Relaxed structures from a DFT study of these cases:
- an As vacancy with added O near the interface of Al2O3 on As-terminated In0.5Ga0.5As(001)
- an As vacancy near the interface of Al2O3 on As-terminated In0.5Ga0.5As(001)

They can include metastable forms and reference structures, such as a clean host or a free molecule. Learned potentials proposed many of the starting structures, and made any amorphous part.

A periodic cell (Al58As55Ga24H4In24O82, net moment 1 μB), relaxed in r2SCAN:
247
Lattice="11.849 0 0 0 11.7451 0 -0.5169 -0.4714 31.2563" pbc="T T T"
As 0.902 0.748 0.241
As 7.935 2.076 0.191
As 4.173 4.772 0.251
As 8.125 7.803 0.252
As 10.768 5.003 0.439
H 5.288 5.802 0.354
As 0.794 6.671 0.534
As 9.625 9.76 0.625
As 3.469 9.406 0.662
In 0.008 2.842 1.538
In 5.812 8.801 1.56
Ga 2.672 11.544 1.608
Ga 8.552 0.08 1.738
In 5.772 3.017 1.693
Ga 2.691 5.824 1.949
Ga 9.046 6.053 1.867
In 11.726 8.738 1.92
As 4.138 1.394 3.015
As 10.12 1.491 3.092
As 7.444 4.508 3.109
As 4.242 7.296 3.224
As 7.283 10.263 3.206
As 1.458 4.206 3.296
As 1.441 10.246 3.343
As 10.174 7.391 3.529
In 5.7 0.024 4.645
Ga 8.743 2.935 4.584
In 11.634 0.015 4.682
Ga 2.893 2.832 4.681
In 5.786 5.82 4.71
Ga 2.858 8.752 4.709
In 11.768 5.745 4.78
Ga 8.691 8.868 4.775
As 7.363 1.478 6.084
As 1.463 1.437 6.151
As 4.21 4.318 6.167
As 10.066 4.346 6.173
As 1.492 7.296 6.18
As 7.333 7.351 6.182
As 4.176 10.276 6.169
As 10.078 10.311 6.199
Ga 2.811 -0.012 7.635
Ga 8.721 0.043 7.61
In -0.127 2.922 7.637
Ga 2.842 5.823 7.613
Ga 8.724 5.883 7.617
In 11.706 8.792 7.614
In 5.807 2.895 7.651
In 5.772 8.832 7.675
As 4.19 1.447 9.124
As 10.101 1.465 9.087
As 1.453 4.425 9.109
As 7.362 4.425 9.095
As 4.168 7.305 9.079
As 10.087 7.35 9.095
As 1.437 10.287 9.085
As 7.393 10.324 9.108
Ga 8.752 2.964 10.522
Ga 2.802 8.791 10.504
In -0.142 0.018 10.576
In 5.827 0.029 10.623
Ga 2.818 2.947 10.562
In -0.169 5.894 10.581
In 5.744 5.864 10.588
Ga 8.753 8.857 10.586
As 1.429 1.529 12.029
As 10.101 4.371 12.022
As 7.35 7.367 12.008
As 1.372 7.45 12.016
As 4.234 10.186 11.951
As 7.431 1.559 12.059
As 4.153 4.401 12.084
As 10.125 10.335 12.091
Ga 2.873 -0.039 13.281
Ga 2.695 5.932 13.41
Ga 8.699 5.855 13.404
Ga 8.862 0.176 13.558
In -0.196 2.945 13.597
In 5.833 2.986 13.584
In 5.792 8.795 13.573
In -0.149 8.906 13.637
As 4.161 1.371 14.791
As 4.042 7.305 14.921
As 9.993 7.293 14.9
As 7.433 10.424 14.873
As 1.359 4.566 14.974
As 1.568 10.482 14.955
As 7.381 4.555 15.057
As 10.298 1.432 15.259
Ga 2.62 2.793 16.161
Ga 8.757 8.916 16.308
In 5.66 -0.083 16.38
Ga 8.793 3.032 16.415
Ga 2.921 8.98 16.37
In 5.495 5.806 16.5
In 11.541 5.948 16.531
In 1 0.709 16.698
As 10.85 9.947 17.392
As 6.626 8.02 17.527
As 0.757 8.181 17.524
As 4.496 3.576 17.558
H 8.464 0.432 17.718
As 7.362 1.481 17.711
As 4.789 9.681 17.938
As 10.066 4.52 18.238
O 1.736 0.01 18.482
H 0.937 8.083 19.025
Al 3.021 3.857 19.338
O 1.427 4.578 19.724
O 0.008 1.839 19.789
Al -0.117 3.63 19.828
O 6.928 5.816 19.799
O 9.656 11.323 19.751
Al 6.937 7.739 19.92
Al 1.567 0.808 19.962
Al 8.694 5.647 19.968
Al 7.408 1.693 20.142
O 2.752 2.295 20.265
O 6.95 9.482 20.261
O 4.454 0.213 20.388
Al 10.401 0.982 20.363
O 8.805 7.423 20.42
O 9.106 2.243 20.453
O 3.832 5.039 20.514
Al 8.311 10.571 20.496
Al 5.58 10.678 20.554
O 6.004 2.678 20.693
O 7.102 0.082 20.825
Al 4.399 1.832 20.773
Al 5.488 5.619 20.814
Al 2.147 5.735 20.998
O 5.448 7.382 21.067
O 1.069 -0.131 21.36
O 2.624 7.418 21.376
O 11.213 3.665 21.584
O 8.794 4.842 21.574
O 0.373 6.27 21.565
Al 9.784 8.182 21.757
O -0.343 8.78 21.827
O 9.098 9.833 21.924
Al 9.328 3.181 21.995
Al 4.142 8.194 21.997
O 4.723 9.904 22
O 10.456 0.785 22.196
O 6.247 5 22.343
Al 0.629 10.298 22.35
Al 6.125 3.201 22.448
Al 1.06 7.743 22.35
O 4.298 2.596 22.462
O 2.014 4.729 22.502
O 7.764 2.423 22.605
Al 0.193 4.876 22.605
Al 7.91 5.724 22.884
Al 2.736 3.244 22.966
O 9.155 7.062 23.023
O 1.905 9.3 23.002
Al 9.762 11.035 23.013
Al 11.441 1.849 23.266
O 1.254 2.427 23.353
Al 4.769 10.882 23.546
O 5.867 0.682 23.699
O 10.089 2.932 23.667
O 4.064 7.61 23.71
O 11.323 10.653 23.739
O 8.464 -0.121 24.005
Al 7.466 1.358 23.993
O 3.526 0.429 24.132
O 1.205 7.22 24.061
O 6.054 3.105 24.289
O 8.299 4.692 24.327
O -0.399 5.075 24.287
O 6.997 6.751 24.363
O 6.109 9.927 24.351
Al 4.629 1.841 24.473
Al 2.543 8.485 24.543
O 3.223 3.214 24.705
Al 8.717 7.464 24.733
Al 5.295 7.064 24.833
O 8.961 9.147 24.77
O 3.733 9.874 24.826
O -0.055 1.273 24.926
Al 9.941 4.244 24.905
Al 7.717 10.275 24.957
Al 6.639 4.63 25.067
Al 1.458 2.26 25.261
O 5.015 5.375 25.316
Al 0.772 6.032 25.3
Al -0.197 11.339 25.334
Al 2.979 11.339 25.664
O 7.874 1.587 25.765
Al 3.551 4.525 25.894
O 1.293 10.629 25.888
O 2.402 5.787 25.954
O 9.572 6.625 25.979
Al 5.291 9.774 25.976
O 2.422 1.183 26.302
O 4.919 1.882 26.278
O 0.915 3.539 26.285
O 5.278 8.015 26.329
O 2.201 8.336 26.305
O 10.291 -0.051 26.449
O 9.836 3.36 26.431
Al 9.497 1.573 26.575
O 7.036 10.209 26.591
Al 6.542 2.281 26.721
O 6.804 4.046 26.718
O 0.262 6.63 26.887
O 4.361 11.007 26.877
Al 10.535 7.407 27.241
O 11.094 9.123 27.233
Al 1.086 9.444 27.317
O 3.452 3.746 27.506
Al 2.077 6.882 27.486
Al 3.457 1.926 27.563
Al 10.579 10.703 27.944
Al 1.047 3.555 28.018
Al 5.149 7.53 28.062
O 3.78 6.425 28.241
Al 7.653 9.916 28.228
O 9.34 1.835 28.344
Al 9.643 3.616 28.263
Al 6.718 4.768 28.335
O 8.393 8.355 28.288
O 6.87 1.923 28.379
O 0.413 11.009 28.363
O 6.543 6.503 28.451
O 1.809 2.022 28.632
Al 4.715 11.116 28.646
O 11.29 3.988 28.715
O 1.617 5.183 28.747
O 1.732 8.357 28.653
O 9.01 11.016 28.68
O 8.423 4.814 28.772
O 4.652 9.066 28.8
O 4.428 1.235 28.915
O 10.307 6.657 28.857
Al 3.559 4.807 29.012
O 6.516 11.065 29.02
Al 8.411 6.781 29.1
Al 7.965 0.71 29.172
O 5.395 3.999 29.201
O 2.922 10.954 29.161
Al 1.492 0.354 29.338
Al -0.185 5.595 29.467
Al 3.001 9.201 29.583
Al 5.663 2.262 29.667
H 9.553 9.471 30.456

A periodic cell (Al58As55Ga24H4In24O82, charge -1), relaxed in r2SCAN:
247
Lattice="11.849 0 0 0 11.7451 0 -0.5169 -0.4714 31.2563" pbc="T T T"
As 7.937 2.087 0.173
As 0.893 0.739 0.264
As 4.178 4.78 0.262
H 5.289 5.816 0.338
As 8.138 7.811 0.264
As 10.805 5.033 0.448
As 0.826 6.707 0.53
As 9.648 9.768 0.616
As 3.477 9.413 0.675
In 0.031 2.856 1.535
In 5.833 8.813 1.552
Ga 2.689 11.555 1.613
Ga 8.571 0.095 1.716
In 5.798 3.03 1.679
Ga 9.07 6.068 1.873
In 11.75 8.756 1.922
Ga 2.712 5.845 1.951
As 4.173 1.404 3.009
As 10.144 1.498 3.081
As 7.477 4.513 3.103
As 4.278 7.306 3.22
As 7.317 10.272 3.195
As 1.49 4.215 3.292
As 1.469 10.254 3.351
As 10.209 7.4 3.532
In 5.742 0.035 4.636
Ga 8.78 2.94 4.577
In 11.663 0.03 4.677
Ga 2.934 2.843 4.675
In 5.83 5.834 4.703
Ga 2.9 8.762 4.704
In -0.04 5.754 4.78
Ga 8.728 8.879 4.773
As 1.508 1.44 6.139
As 7.412 1.479 6.077
As 4.267 4.324 6.158
As 10.115 4.343 6.163
As 1.548 7.296 6.172
As 7.384 7.354 6.178
As 4.229 10.277 6.158
As 10.125 10.314 6.199
Ga 2.869 -0.008 7.618
Ga 8.769 0.046 7.612
In -0.079 2.917 7.632
In 5.87 2.905 7.646
Ga 2.908 5.83 7.608
Ga 8.784 5.882 7.608
In -0.08 8.794 7.607
In 5.828 8.837 7.672
As 4.261 1.439 9.101
As 10.152 1.461 9.089
As 1.529 4.407 9.081
As 7.439 4.42 9.091
As 4.239 7.31 9.082
As 10.159 7.339 9.079
As 1.508 10.288 9.069
As 7.449 10.321 9.106
Ga 2.901 2.937 10.538
Ga 8.818 2.962 10.546
Ga 2.887 8.817 10.508
In -0.083 0 10.563
In 5.893 0.037 10.626
In -0.089 5.866 10.55
In 5.828 5.864 10.583
Ga 8.831 8.852 10.568
As 1.506 1.511 11.993
As 10.23 4.333 12.021
As 1.458 7.429 11.957
As 7.454 7.352 11.985
As 4.295 10.231 11.98
As 7.487 1.556 12.082
As 4.253 4.365 12.055
As 10.206 10.308 12.076
Ga 2.908 -0.003 13.337
Ga 2.808 5.929 13.331
Ga 8.826 5.833 13.375
Ga 8.947 0.158 13.547
In 5.92 8.827 13.53
In -0.059 2.889 13.615
In 5.872 2.95 13.649
In -0.058 8.843 13.602
As 4.193 7.286 14.805
As 4.139 1.393 14.918
As 1.461 4.599 14.908
As 10.093 7.272 14.884
As 1.615 10.408 14.918
As 7.549 10.421 14.875
As 7.532 4.519 14.996
As 10.38 1.404 15.254
Ga 3.042 3.253 16.189
Ga 3.044 8.902 16.252
Ga 8.948 8.95 16.322
In 5.751 -0.09 16.373
In 5.777 5.953 16.402
Ga 8.87 3.008 16.482
In -0.236 5.888 16.525
In 0.326 -0.125 16.912
As 0.942 8.036 17.494
As 6.79 8.096 17.514
As 4.875 3.89 17.6
H 8.503 0.377 17.708
As 7.418 1.444 17.714
O 1.905 2.968 17.727
As 4.852 9.645 17.851
As 10.823 9.527 17.951
As 10.089 4.541 18.235
Al 1.596 1.536 18.719
H 1.288 7.753 18.941
Al 2.921 3.897 19.037
O 0.095 1.876 19.684
O 9.675 -0.299 19.765
O 1.401 4.589 19.774
O 6.926 5.821 19.781
O 2.878 2.275 19.903
Al -0.146 3.636 19.865
Al 6.952 7.745 19.928
Al 8.682 5.618 19.98
Al 7.475 1.722 20.154
O 4.535 0.185 20.31
O 6.98 9.508 20.255
O 9.036 2.435 20.384
O 3.81 5.032 20.443
Al 11.007 0.54 20.472
O 8.764 7.404 20.455
Al 8.364 10.618 20.463
Al 5.667 10.715 20.65
Al 4.381 1.816 20.661
O 5.992 2.648 20.667
Al 5.455 5.602 20.747
O 7.158 0.103 20.881
Al 2.178 5.676 21.004
O 5.444 7.382 21.048
O 0.423 11.273 21.116
O 2.618 7.389 21.409
O 8.847 4.849 21.595
O 0.383 6.211 21.57
O 11.262 3.576 21.65
Al 9.669 8.168 21.819
O 9.099 9.876 21.927
Al 9.304 3.115 21.962
Al 4.143 8.177 21.993
O 11.389 8.6 21.973
O 4.724 9.904 22.023
O 10.374 0.934 22.224
O 6.221 4.983 22.298
O 4.227 2.553 22.384
Al 6.074 3.173 22.413
Al 1.039 7.67 22.361
Al 0.41 10.145 22.368
O 2.023 4.703 22.546
O 7.719 2.412 22.635
Al 0.199 4.851 22.622
Al 7.874 5.654 22.839
Al 2.715 3.205 22.979
O 1.806 9.304 22.996
Al 9.705 11.162 22.963
O 8.963 7.08 23.064
Al 11.374 1.977 23.281
O 1.244 2.364 23.373
Al 4.729 10.879 23.57
O 5.825 0.675 23.728
O 10.017 3.012 23.708
O 4.023 7.631 23.722
O 11.196 10.662 23.758
O 8.412 -0.159 24.037
Al 7.432 1.337 23.996
O 3.486 0.43 24.15
O 1.207 7.196 24.079
O 5.957 3.138 24.27
O 8.224 4.704 24.325
O 11.438 5.082 24.299
O 6.057 9.916 24.381
Al 4.596 1.839 24.491
O 6.87 6.67 24.517
Al 2.483 8.5 24.53
O 3.184 3.181 24.718
Al 8.581 7.367 24.802
O 3.673 9.879 24.833
Al 9.872 4.338 24.933
Al 5.176 7.048 24.898
O 8.85 9.033 24.945
O -0.153 1.323 24.951
Al 6.553 4.688 25.047
Al 7.673 10.234 24.991
Al -0.269 -0.374 25.316
Al 1.412 2.244 25.27
Al 0.745 6.027 25.314
O 4.897 5.358 25.352
Al 2.917 11.336 25.669
O 7.842 1.611 25.754
Al 3.465 4.491 25.914
O 1.216 10.643 25.878
O 2.358 5.788 26.003
O 9.551 6.496 25.971
Al 5.231 9.777 25.997
O 2.369 1.172 26.322
O 4.881 1.878 26.297
O 0.909 3.539 26.297
O 2.141 8.351 26.304
O 9.793 3.393 26.438
O 5.182 8.025 26.374
O 10.232 -0.052 26.452
Al 9.479 1.6 26.539
O 6.958 10.229 26.621
Al 6.509 2.31 26.7
O 6.75 4.075 26.703
O 0.223 6.627 26.9
O 4.289 11.002 26.898
Al 10.486 7.376 27.226
O 11.036 9.1 27.237
Al 1.022 9.446 27.308
O 3.398 3.729 27.535
Al 2.035 6.902 27.491
Al 3.418 1.91 27.575
Al 10.521 10.69 27.928
Al 1.007 3.542 28.033
Al 5.094 7.535 28.099
Al 9.596 3.62 28.25
Al 7.599 9.912 28.239
O 9.303 1.834 28.322
Al 6.67 4.774 28.325
O 3.721 6.435 28.285
O 8.338 8.345 28.288
O 6.832 1.93 28.36
O 0.353 10.997 28.369
O 6.491 6.507 28.479
O 1.758 2.005 28.649
O 11.243 3.975 28.718
O 1.685 8.369 28.656
O 8.964 11.005 28.686
Al 4.671 11.113 28.662
O 8.373 4.812 28.782
O 1.57 5.156 28.784
O 4.61 9.075 28.835
O 4.39 1.231 28.934
O 10.261 6.645 28.857
Al 3.503 4.805 29.025
O 6.472 11.071 29.043
Al 7.935 0.718 29.142
Al 8.369 6.775 29.106
O 5.357 3.996 29.201
O 2.873 10.957 29.181
Al 1.438 0.341 29.338
Al -0.231 5.577 29.477
Al 2.95 9.206 29.592
Al 5.636 2.262 29.651
H 9.58 9.455 30.445

A periodic cell (Al58As55Ga24H4In24O82, charge -1), relaxed in r2SCAN:
247
Lattice="11.849 0 0 0 11.7451 0 -0.5169 -0.4714 31.2563" pbc="T T T"
As 0.949 0.742 0.21
As 7.944 2.064 0.214
As 4.138 4.72 0.201
As 8.117 7.734 0.26
As 10.638 4.824 0.42
H 5.242 5.745 0.411
As 0.66 6.49 0.503
As 3.464 9.345 0.616
As 9.593 9.699 0.654
In 11.8 2.741 1.577
In 5.779 8.713 1.572
Ga 2.645 11.457 1.608
In 5.718 2.942 1.681
Ga 8.51 0.004 1.755
Ga 2.619 5.706 1.912
Ga 8.999 5.936 1.88
In 11.684 8.601 1.902
As 4.098 1.302 3.034
As 10.073 1.378 3.134
As 7.376 4.41 3.138
As 4.17 7.187 3.209
As 7.24 10.169 3.233
As 1.407 4.109 3.32
As 1.387 10.13 3.325
As 10.124 7.282 3.543
Ga 8.677 2.823 4.612
Ga 2.832 2.717 4.71
In 5.699 5.711 4.727
Ga 2.792 8.633 4.712
In 11.574 11.61 4.706
In 5.639 11.656 4.673
In 11.705 5.633 4.811
Ga 8.635 8.745 4.805
As 7.305 1.354 6.121
As 1.398 1.294 6.178
As 4.151 4.197 6.21
As 10.005 4.222 6.205
As 1.436 7.176 6.21
As 7.265 7.222 6.211
As 4.111 10.143 6.189
As 10.019 10.174 6.25
Ga 8.644 -0.096 7.659
In 5.743 2.76 7.7
In 11.643 2.77 7.671
Ga 2.771 5.691 7.66
Ga 8.651 5.742 7.66
In 11.644 8.643 7.67
In 5.694 8.69 7.713
Ga 2.74 11.578 7.676
As 10.018 1.321 9.143
As 1.385 4.263 9.14
As 4.1 7.164 9.141
As 10.02 7.192 9.147
As 4.121 1.292 9.159
As 7.303 4.278 9.16
As 1.382 10.119 9.155
As 7.302 10.183 9.157
In 11.624 -0.148 10.618
Ga 2.748 2.781 10.604
Ga 8.67 2.802 10.616
In 11.602 5.702 10.631
Ga 2.734 8.616 10.618
Ga 8.671 8.705 10.624
In 5.722 -0.134 10.697
In 5.664 5.705 10.653
As 1.356 1.358 12.071
As 7.303 1.408 12.149
As 4.086 4.203 12.143
As 10.072 4.166 12.116
As 1.319 7.192 12.1
As 7.275 7.213 12.051
As 4.124 10.061 12.081
As 10.047 10.166 12.123
Ga 2.715 -0.183 13.438
Ga 8.631 5.675 13.427
Ga 2.634 5.659 13.544
Ga 8.763 0.004 13.59
In 5.725 8.638 13.643
In -0.214 8.701 13.642
In -0.204 2.722 13.719
In 5.69 2.799 13.738
As 9.926 7.117 14.888
As 7.389 10.259 14.933
As 3.995 1.189 15.019
As 3.981 7.11 14.962
As 1.372 10.294 15.028
As 7.304 4.414 15.089
As 1.359 4.236 15.212
As 10.171 1.248 15.306
Ga 2.817 8.797 16.345
Ga 8.744 8.737 16.351
In 5.636 -0.245 16.467
Ga 8.701 2.91 16.49
In 11.471 5.767 16.51
Ga 2.88 2.731 16.609
In 5.514 5.749 16.604
In 0.002 11.471 17.059
As 6.56 7.97 17.542
As 0.711 7.906 17.572
H 8.407 0.314 17.748
As 7.303 1.358 17.787
As 4.721 3.627 17.837
As 4.649 9.536 17.927
As 10.545 9.317 17.999
As 9.941 4.505 18.247
O 2.122 2.175 18.392
H 1.021 7.562 19.011
Al 1.189 0.848 19.285
Al 2.83 3.621 19.34
O 9.568 -0.249 19.715
O 1.395 4.632 19.731
O -0.14 1.962 19.771
Al -0.168 3.738 19.819
O 6.87 5.891 19.828
Al 6.907 7.837 19.932
Al 8.618 5.705 19.967
O 4.572 0.399 20.225
Al 7.434 1.744 20.21
O 6.933 9.621 20.168
O 8.748 7.478 20.401
Al 10.366 1.052 20.458
O 9.098 2.337 20.508
O 3.844 5.159 20.546
Al 8.318 10.665 20.516
Al 5.625 10.839 20.593
O 6.099 2.808 20.735
O 1.006 -0.222 20.76
Al 4.504 1.962 20.846
O 2.865 2.63 20.851
Al 5.453 5.736 20.872
O 7.126 0.163 20.981
Al 2.205 5.789 20.979
O 5.47 7.521 21.097
O 2.643 7.513 21.342
O 11.184 3.804 21.573
O 8.778 4.962 21.595
O 0.392 6.381 21.55
Al 9.863 8.247 21.611
O -0.291 8.894 21.72
O 9.146 9.873 21.862
Al 9.353 3.317 22
Al 4.128 8.337 21.963
O 4.738 10.065 21.983
Al 0.682 10.441 22.087
O 10.538 0.788 22.231
Al 1.094 7.864 22.288
O 6.274 5.145 22.415
Al 6.214 3.348 22.483
O 2.012 4.792 22.509
O 4.509 2.623 22.606
Al 2.748 3.195 22.613
Al 0.223 4.983 22.578
O 7.821 2.556 22.651
Al 7.951 5.915 22.899
O 1.959 9.461 22.877
O 9.312 7.182 22.965
Al 9.787 10.87 23.17
Al 11.452 1.903 23.282
O 1.29 2.428 23.282
Al 4.827 10.988 23.555
O 10.122 3.027 23.665
O 4.098 7.747 23.677
O -0.359 10.755 23.677
O 5.939 0.726 23.808
O 8.52 0.032 23.977
Al 7.512 1.49 24.02
O 1.229 7.393 24.026
O 3.562 0.526 24.09
O 7.111 7.08 24.213
O -0.368 5.201 24.276
O 6.164 9.976 24.326
Al 4.66 1.962 24.419
O 6.191 3.156 24.355
O 8.351 4.892 24.376
Al 2.575 8.633 24.477
O 9.108 9.453 24.511
O 3.243 3.3 24.621
Al 8.837 7.732 24.598
Al 5.399 7.207 24.736
O 3.789 9.986 24.806
Al 9.996 4.329 24.875
Al 7.745 10.452 24.908
O -0.02 1.418 24.965
Al 6.713 4.671 25.094
Al 1.57 2.404 25.167
O 5.132 5.501 25.239
Al 0.841 6.157 25.241
Al -0.093 -0.283 25.283
Al 3.045 -0.284 25.635
O 7.954 1.663 25.802
Al 3.615 4.626 25.768
O 2.481 5.908 25.886
O 9.59 6.979 25.943
O 1.374 10.74 25.872
Al 5.348 9.848 25.95
O 0.988 3.651 26.235
O 2.478 1.297 26.269
O 4.97 1.97 26.258
O 5.344 8.095 26.288
O 2.259 8.45 26.257
O 10.371 0.028 26.418
O 9.893 3.481 26.424
Al 9.601 1.672 26.547
O 7.142 10.255 26.551
Al 6.595 2.355 26.716
O 6.85 4.123 26.743
O 0.328 6.725 26.853
O 4.436 11.096 26.851
Al 10.623 7.548 27.217
O 11.178 9.245 27.239
Al 1.168 9.56 27.287
O 3.536 3.869 27.426
Al 2.173 6.996 27.412
Al 3.531 2.046 27.502
Al 10.669 10.831 27.93
Al 1.116 3.647 27.959
Al 5.231 7.62 28.018
O 3.852 6.53 28.21
Al 7.726 10.024 28.214
O 9.427 1.928 28.328
Al 9.715 3.712 28.262
Al 6.778 4.849 28.343
O 0.507 11.13 28.341
O 6.938 2.048 28.395
O 6.612 6.585 28.418
O 8.426 8.467 28.368
O 1.885 2.135 28.612
O 1.813 8.454 28.61
Al 4.782 11.222 28.611
O 11.369 4.098 28.687
O 1.698 5.29 28.685
O 9.09 11.118 28.67
O 8.491 4.914 28.754
O 10.378 6.756 28.814
O 4.735 9.155 28.771
O 4.483 1.339 28.872
Al 3.627 4.897 28.945
O 6.583 11.183 28.965
Al 8.467 6.859 29.078
Al 8.04 0.816 29.151
O 5.441 4.102 29.213
O 3.013 11.042 29.178
Al 1.585 0.46 29.322
Al -0.057 5.725 29.341
Al 3.087 9.277 29.556
Al 5.701 2.352 29.663
H 9.496 9.448 30.482

A periodic cell (Al58As55Ga24H4In24O82, charge +1), relaxed in r2SCAN:
247
Lattice="11.849 0 0 0 11.7451 0 -0.5169 -0.4714 31.2563" pbc="T T T"
As 0.93 0.748 0.214
As 7.933 2.063 0.23
As 4.132 4.73 0.212
As 8.107 7.748 0.261
As 10.641 4.857 0.424
H 5.238 5.757 0.402
As 0.666 6.517 0.509
As 3.458 9.365 0.629
As 9.584 9.712 0.651
In 11.799 2.765 1.562
In 5.78 8.735 1.559
Ga 2.642 11.482 1.602
In 5.711 2.961 1.684
Ga 8.503 0.017 1.755
Ga 2.616 5.73 1.914
Ga 8.996 5.962 1.879
In 11.681 8.63 1.893
As 4.089 1.329 3.031
As 10.068 1.407 3.119
As 7.373 4.435 3.129
As 4.168 7.216 3.201
As 7.232 10.19 3.229
As 1.4 4.133 3.314
As 1.383 10.158 3.317
As 10.122 7.314 3.538
Ga 8.676 2.853 4.589
In 5.635 -0.06 4.656
Ga 2.829 2.749 4.697
In 5.698 5.74 4.705
Ga 2.79 8.664 4.692
In 11.569 11.645 4.679
In 11.702 5.664 4.791
Ga 8.632 8.779 4.788
As 7.301 1.388 6.104
As 1.388 1.327 6.16
As 4.145 4.239 6.195
As 9.998 4.258 6.187
As 1.432 7.211 6.193
As 7.26 7.255 6.192
As 4.104 10.179 6.176
As 10.015 10.217 6.232
Ga 8.64 -0.053 7.628
In 11.641 2.811 7.635
Ga 2.77 5.736 7.631
Ga 8.645 5.781 7.624
In 11.642 8.688 7.629
Ga 2.729 11.617 7.642
In 5.745 2.804 7.664
In 5.688 8.724 7.68
As 4.104 1.347 9.119
As 10.011 1.374 9.121
As 1.378 4.311 9.111
As 7.295 4.326 9.136
As 4.095 7.209 9.128
As 10.012 7.242 9.111
As 1.376 10.157 9.133
As 7.3 10.219 9.127
In 5.698 -0.093 10.615
In 11.619 -0.1 10.566
Ga 2.752 2.846 10.557
Ga 8.669 2.862 10.573
In 5.661 5.751 10.624
In 11.593 5.757 10.571
Ga 2.729 8.664 10.586
Ga 8.66 8.738 10.576
As 1.353 1.419 12.02
As 7.27 7.261 12.035
As 4.125 10.115 12.048
As 7.251 1.471 12.072
As 4.077 4.261 12.132
As 10.057 4.253 12.086
As 1.324 7.213 12.075
As 10.046 10.204 12.078
Ga 2.753 -0.077 13.356
Ga 8.667 0.016 13.437
Ga 8.625 5.747 13.417
Ga 2.631 5.699 13.547
In -0.151 2.856 13.623
In -0.225 8.706 13.568
In 5.711 8.684 13.602
In 5.681 2.855 13.701
As 9.931 7.174 14.912
As 1.455 10.313 14.934
As 7.38 10.307 14.898
As 4.006 1.235 15.007
As 3.966 7.183 14.959
As 10 1.46 15.078
As 7.285 4.477 15.068
As 1.369 4.268 15.251
Ga 8.705 8.787 16.33
In 11.299 11.298 16.276
In 5.662 -0.184 16.442
Ga 2.842 8.851 16.387
Ga 8.621 3.014 16.536
In 11.476 5.81 16.521
Ga 2.891 2.718 16.638
In 5.505 5.806 16.567
As 0.728 7.983 17.561
As 6.579 8.008 17.554
H 8.444 0.379 17.749
As 7.315 1.395 17.813
As 4.744 3.658 17.818
As 4.698 9.609 17.936
As 10.619 9.477 17.988
As 9.954 4.521 18.25
O 2.208 2.104 18.468
H 1.018 7.719 19.022
Al 2.895 3.687 19.342
O 9.566 -0.258 19.743
O 1.398 4.601 19.729
Al -0.181 3.727 19.828
O 6.868 5.896 19.821
O -0.039 1.93 19.852
Al 1.622 1.23 19.982
Al 8.617 5.708 19.982
Al 6.902 7.831 19.951
O 6.927 9.606 20.203
O 4.481 0.376 20.26
Al 7.457 1.754 20.255
O 8.776 7.484 20.383
Al 10.4 1.032 20.473
O 9.141 2.329 20.503
O 3.815 5.057 20.544
Al 8.301 10.667 20.55
Al 5.584 10.819 20.584
O 6.078 2.793 20.731
Al 4.505 1.94 20.882
O 2.743 2.473 20.861
Al 5.436 5.707 20.855
O 1.201 -0.154 20.99
O 7.083 0.162 20.952
Al 2.173 5.762 20.998
O 5.429 7.491 21.069
O 2.644 7.469 21.349
O 11.159 3.829 21.562
O 8.753 4.955 21.599
O 0.385 6.371 21.55
Al 9.869 8.237 21.637
O -0.277 8.905 21.744
O 9.145 9.858 21.872
Al 9.354 3.318 22.003
Al 4.117 8.313 21.985
O 4.726 10.039 21.986
O 10.562 0.746 22.239
Al 0.716 10.435 22.207
Al 1.097 7.845 22.31
O 6.251 5.135 22.395
Al 6.199 3.345 22.484
O 1.977 4.745 22.501
O 7.806 2.529 22.608
O 4.459 2.651 22.574
Al 0.188 4.984 22.595
Al 2.712 3.173 22.732
Al 7.928 5.904 22.917
O 1.981 9.409 22.914
O 9.307 7.165 22.968
Al 9.781 10.816 23.214
Al 11.411 1.85 23.346
O 1.247 2.382 23.322
Al 4.818 10.965 23.562
O 5.918 0.73 23.748
O 10.101 3.008 23.665
O 4.101 7.711 23.689
O -0.359 10.739 23.732
O 8.511 0.019 23.97
Al 7.498 1.475 24.006
O 1.226 7.343 24.034
O 3.554 0.505 24.094
O 7.105 7.077 24.2
O 6.174 3.135 24.328
O -0.392 5.177 24.287
O 6.164 9.99 24.341
Al 4.654 1.933 24.431
O 8.323 4.863 24.377
Al 2.584 8.583 24.513
O 9.104 9.444 24.511
O 3.223 3.282 24.62
Al 8.83 7.719 24.606
Al 5.4 7.176 24.753
O 3.786 9.958 24.815
Al 9.973 4.31 24.895
Al 7.745 10.45 24.934
O -0.064 1.396 25.03
Al 6.701 4.622 25.12
Al 1.528 2.372 25.216
O 5.132 5.469 25.246
Al 0.826 6.122 25.267
Al -0.112 -0.314 25.353
Al 3.042 -0.312 25.65
O 7.93 1.638 25.796
Al 3.608 4.606 25.789
O 2.474 5.886 25.893
O 9.585 6.952 25.938
O 1.374 10.718 25.897
Al 5.348 9.829 25.966
O 0.971 3.648 26.249
O 2.472 1.276 26.274
O 4.962 1.952 26.252
O 5.345 8.073 26.293
O 2.249 8.421 26.279
O 10.326 -0.017 26.443
O 9.87 3.451 26.432
Al 9.576 1.642 26.566
O 7.14 10.234 26.568
Al 6.583 2.308 26.748
O 6.837 4.076 26.76
O 0.312 6.701 26.866
O 4.436 11.083 26.855
Al 10.603 7.525 27.229
O 11.166 9.221 27.245
Al 1.157 9.534 27.311
O 3.528 3.844 27.433
Al 2.155 6.964 27.439
Al 3.514 2.023 27.522
Al 1.1 3.633 27.979
Al 5.218 7.596 28.028
Al 10.645 10.795 27.963
O 3.843 6.503 28.215
Al 7.714 9.995 28.237
O 9.408 1.902 28.341
Al 9.7 3.685 28.28
O 0.484 11.11 28.35
O 6.923 2.005 28.418
Al 6.765 4.822 28.357
O 6.6 6.56 28.423
O 8.425 8.438 28.356
O 1.871 2.115 28.611
O 1.795 8.425 28.629
Al 4.768 11.195 28.623
O 11.354 4.076 28.699
O 1.684 5.273 28.692
O 9.073 11.089 28.706
O 8.476 4.888 28.764
O 10.36 6.731 28.822
O 4.717 9.133 28.771
O 4.471 1.314 28.88
Al 3.62 4.875 28.959
O 6.567 11.15 28.986
Al 8.454 6.836 29.087
Al 8.024 0.784 29.184
O 5.427 4.071 29.219
O 2.99 11.02 29.166
Al 1.567 0.44 29.329
Al -0.079 5.705 29.36
Al 3.07 9.257 29.566
Al 5.685 2.325 29.683
H 9.487 9.456 30.479
